DFT results

1. AuP2O6 [C2/c]: r2SCAN electron DOS effective mass 20 m0, conduction band effective density of states N_c at 300 K 2.2e+21 cm^-3, splitting between the lowest CB and the next like-spin CB 1.93 eV, valence-band hole effective mass 11 m0, hole density-of-states effective mass 7.8 m0, hole effective density of states (Nv) at 300 K 5.5e+20 cm^-3
2. Tl3La3US8 [R-3m]: r2SCAN+rVV10 electron DOS effective mass 11 m0, conduction band effective density of states N_c at 300 K 9.1e+20 cm^-3, splitting between the lowest CB and the next like-spin CB 0.17 eV, valence-band hole effective mass 9.9 m0, hole density-of-states effective mass 5.1 m0, hole effective density of states (Nv) at 300 K 2.9e+20 cm^-3
3. MgInAlO4 [P4122]: r2SCAN electron DOS effective mass 0.32 m0, conduction band effective density of states N_c at 300 K 4.5e+18 cm^-3, gap to the next-higher conduction band 2.19 eV, valence-band hole effective mass 2.5 m0, hole density-of-states effective mass 11 m0, hole effective density of states (Nv) at 300 K 9e+20 cm^-3
4. C27H28AsI2PPd [P1]: r2SCAN+rVV10 electron DOS effective mass 9.9 m0, conduction band effective density of states N_c at 300 K 7.8e+20 cm^-3, gap to the next-higher conduction band 0.70 eV, valence-band hole effective mass 5.8 m0, hole density-of-states effective mass 7.4 m0, hole effective density of states (Nv) at 300 K 5e+20 cm^-3
5. Rb2Ag2TiSe4 [C222]: r2SCAN+rVV10 electron DOS effective mass 0.96 m0, conduction band effective density of states N_c at 300 K 2.3e+19 cm^-3, gap to the next-higher conduction band 0.32 eV, valence-band hole effective mass 0.76 m0, hole density-of-states effective mass 2.1 m0, hole effective density of states (Nv) at 300 K 7.7e+19 cm^-3
6. BiAl(BO3)2 [C2]: r2SCAN electron DOS effective mass 0.85 m0, conduction band effective density of states N_c at 300 K 2e+19 cm^-3, gap to the next-higher conduction band 1.55 eV, valence-band hole effective mass 2.7 m0, hole density-of-states effective mass 2.9 m0, hole effective density of states (Nv) at 300 K 1.2e+20 cm^-3
7. KHoZnSe3 [Cmcm]: r2SCAN+rVV10 electron DOS effective mass 0.72 m0, conduction band effective density of states N_c at 300 K 1.5e+19 cm^-3, gap to the next-higher conduction band 0.32 eV, valence-band hole effective mass 0.62 m0, hole density-of-states effective mass 1.1 m0, hole effective density of states (Nv) at 300 K 2.8e+19 cm^-3
8. AgPtF4 [I4/mcm]: r2SCAN electron DOS effective mass 18 m0, conduction band effective density of states N_c at 300 K 1.9e+21 cm^-3, splitting between the lowest CB and the next like-spin CB 0.00 eV, valence-band hole effective mass 2.8 m0, hole density-of-states effective mass 4.9 m0, hole effective density of states (Nv) at 300 K 2.7e+20 cm^-3
9. Na2BaPu2O7 [I4/mmm]: r2SCAN electron DOS effective mass 26 m0, conduction band effective density of states N_c at 300 K 3.4e+21 cm^-3, splitting between the lowest CB and the next like-spin CB 0.00 eV, valence-band hole effective mass 3.8 m0, hole density-of-states effective mass 4.5 m0, hole effective density of states (Nv) at 300 K 2.4e+20 cm^-3
10. LaGeF7 [P21/c]: r2SCAN electron DOS effective mass 35 m0, conduction band effective density of states N_c at 300 K 5.2e+21 cm^-3, gap to the next-higher conduction band 0.00 eV, valence-band hole effective mass 16 m0, hole density-of-states effective mass 15 m0, hole effective density of states (Nv) at 300 K 1.5e+21 cm^-3
11. Sr3CuTa2O9 [C2/m]: r2SCAN electron DOS effective mass 5.9 m0, conduction band effective density of states N_c at 300 K 3.6e+20 cm^-3, splitting between the lowest CB and the next like-spin CB 1.59 eV, valence-band hole effective mass 1.7 m0, hole density-of-states effective mass 5.0 m0, hole effective density of states (Nv) at 300 K 2.8e+20 cm^-3
12. Rb3K3MgBr8 [R-3m]: r2SCAN+rVV10 electron DOS effective mass 0.43 m0, conduction band effective density of states N_c at 300 K 7e+18 cm^-3, gap to the next-higher conduction band 1.51 eV, valence-band hole effective mass 8.1 m0, hole density-of-states effective mass 13 m0, hole effective density of states (Nv) at 300 K 1.2e+21 cm^-3
13. LiY2TaO6 [R3]: r2SCAN electron DOS effective mass 13 m0, conduction band effective density of states N_c at 300 K 1.1e+21 cm^-3, gap to the next-higher conduction band 0.01 eV, valence-band hole effective mass 7.8 m0, hole density-of-states effective mass 25 m0, hole effective density of states (Nv) at 300 K 3.2e+21 cm^-3
14. AgNb13O33 [C2]: r2SCAN electron DOS effective mass 1.8 m0, conduction band effective density of states N_c at 300 K 6e+19 cm^-3, gap to the next-higher conduction band 0.09 eV, valence-band hole effective mass 4.3 m0, hole density-of-states effective mass 6.8 m0, hole effective density of states (Nv) at 300 K 4.5e+20 cm^-3
15. CaBeNbN3 [P21/m]: r2SCAN electron DOS effective mass 1.2 m0, conduction band effective density of states N_c at 300 K 3.3e+19 cm^-3, gap to the next-higher conduction band 0.38 eV, valence-band hole effective mass 0.60 m0, hole density-of-states effective mass 2.2 m0, hole effective density of states (Nv) at 300 K 8.2e+19 cm^-3
16. Rb2RhCl4F2 [C2/m]: r2SCAN+rVV10 electron DOS effective mass 4.3 m0, conduction band effective density of states N_c at 300 K 2.2e+20 cm^-3, splitting between the lowest CB and the next like-spin CB 1.71 eV, energy offset to the CBM of the other spin channel 1.50 eV, valence-band hole effective mass 6.6 m0, hole density-of-states effective mass 3.9 m0
17. TlGeVBr6 [P312]: r2SCAN+U+rVV10 electron DOS effective mass 3.2 m0, conduction band effective density of states N_c at 300 K 1.5e+20 cm^-3, splitting between the lowest CB and the next like-spin CB 1.36 eV, energy offset to the CBM of the other spin channel 1.60 eV, valence-band hole effective mass 2.4 m0, hole density-of-states effective mass 2.5 m0
18. NaPuO3 [Pnma]: r2SCAN electron DOS effective mass 1.8 m0, conduction band effective density of states N_c at 300 K 6.2e+19 cm^-3, splitting between the lowest CB and the next like-spin CB 0.00 eV, energy offset to the CBM of the other spin channel 0.83 eV, valence-band hole effective mass 2.6 m0, hole density-of-states effective mass 1.8 m0
19. TlCuGaF6 [C2]: r2SCAN electron DOS effective mass 13 m0, conduction band effective density of states N_c at 300 K 1.2e+21 cm^-3, splitting between the lowest CB and the next like-spin CB 3.03 eV, energy offset to the CBM of the other spin channel 2.92 eV, valence-band hole effective mass 40 m0, hole density-of-states effective mass 16 m0
20. Cs3RuO3 [Cmcm]: r2SCAN+rVV10 electron DOS effective mass 9.1 m0, conduction band effective density of states N_c at 300 K 6.9e+20 cm^-3, splitting between the lowest CB and the next like-spin CB 0.00 eV, valence-band hole effective mass 27 m0, hole density-of-states effective mass 10 m0, hole effective density of states (Nv) at 300 K 8.5e+20 cm^-3
21. Li3Ce3HfS8 [R-3m]: r2SCAN electron DOS effective mass 0.75 m0, conduction band effective density of states N_c at 300 K 1.6e+19 cm^-3, splitting between the lowest CB and the next like-spin CB 0.25 eV, hole density-of-states effective mass 25 m0, hole effective density of states (Nv) at 300 K 3.2e+21 cm^-3, ΔE to next VB (same spin) 0.02 eV
22. Ba7Ta3O15 [P1]: r2SCAN electron DOS effective mass 5.9 m0, conduction band effective density of states N_c at 300 K 3.6e+20 cm^-3, splitting between the lowest CB and the next like-spin CB 0.05 eV, energy offset to the CBM of the other spin channel 3.59 eV, valence-band hole effective mass 12 m0, hole density-of-states effective mass 9.6 m0
23. Ca3Al2Si3O12 garnet: r2SCAN electron DOS effective mass 0.62 m0, conduction band effective density of states N_c at 300 K 1.2e+19 cm^-3, gap to the next-higher conduction band 0.34 eV, valence-band hole effective mass 6.9 m0, hole density-of-states effective mass 11 m0, hole effective density of states (Nv) at 300 K 8.8e+20 cm^-3
24. K5BaH7 [Cmcm]: r2SCAN electron DOS effective mass 0.84 m0, conduction band effective density of states N_c at 300 K 1.9e+19 cm^-3, gap to the next-higher conduction band 0.00 eV, valence-band hole effective mass 4.6 m0, hole density-of-states effective mass 8.1 m0, hole effective density of states (Nv) at 300 K 5.8e+20 cm^-3
25. K3Sm2ErO6 [C2/m]: r2SCAN electron DOS effective mass 1.4 m0, conduction band effective density of states N_c at 300 K 4.3e+19 cm^-3, gap to the next-higher conduction band 0.70 eV, valence-band hole effective mass 2.5 m0, hole density-of-states effective mass 4.8 m0, hole effective density of states (Nv) at 300 K 2.6e+20 cm^-3
26. Sr2SnBiAs [P21/m]: r2SCAN+rVV10 electron DOS effective mass 0.22 m0, conduction band effective density of states N_c at 300 K 2.6e+18 cm^-3, gap to the next-higher conduction band 0.87 eV, valence-band hole effective mass 1.1 m0, hole density-of-states effective mass 1.2 m0, hole effective density of states (Nv) at 300 K 3.1e+19 cm^-3
27. germanium diiodide (GeI2) [P63mc]: r2SCAN+rVV10 electron DOS effective mass 0.44 m0, conduction band effective density of states N_c at 300 K 7.4e+18 cm^-3, gap to the next-higher conduction band 0.03 eV, valence-band hole effective mass 1.6 m0, hole density-of-states effective mass 3.5 m0, hole effective density of states (Nv) at 300 K 1.7e+20 cm^-3
28. SrCa(SO4)2 [P-3m1]: r2SCAN electron DOS effective mass 0.70 m0, conduction band effective density of states N_c at 300 K 1.5e+19 cm^-3, gap to the next-higher conduction band 0.99 eV, valence-band hole effective mass 2.9 m0, hole density-of-states effective mass 4.9 m0, hole effective density of states (Nv) at 300 K 2.7e+20 cm^-3
29. Na3Cd2SbO6 [C2/m]: r2SCAN electron DOS effective mass 0.32 m0, conduction band effective density of states N_c at 300 K 4.5e+18 cm^-3, gap to the next-higher conduction band 3.89 eV, valence-band hole effective mass 4.7 m0, hole density-of-states effective mass 9.4 m0, hole effective density of states (Nv) at 300 K 7.3e+20 cm^-3
30. CuAuF4 [P-1]: r2SCAN electron DOS effective mass 6.8 m0, conduction band effective density of states N_c at 300 K 4.4e+20 cm^-3, splitting between the lowest CB and the next like-spin CB 0.01 eV, valence-band hole effective mass 12 m0, hole density-of-states effective mass 9.8 m0, hole effective density of states (Nv) at 300 K 7.7e+20 cm^-3
31. Cu(VO)2(PO4)2 [P21/c]: r2SCAN+U electron DOS effective mass 8.9 m0, conduction band effective density of states N_c at 300 K 6.6e+20 cm^-3, splitting between the lowest CB and the next like-spin CB 0.00 eV, valence-band hole effective mass 12 m0, hole density-of-states effective mass 13 m0, hole effective density of states (Nv) at 300 K 1.1e+21 cm^-3
32. Tl2CdGeS4 [I-42m]: r2SCAN+rVV10 electron DOS effective mass 0.51 m0, conduction band effective density of states N_c at 300 K 9.1e+18 cm^-3, gap to the next-higher conduction band 1.41 eV, valence-band hole effective mass 0.72 m0, hole density-of-states effective mass 1.1 m0, hole effective density of states (Nv) at 300 K 2.7e+19 cm^-3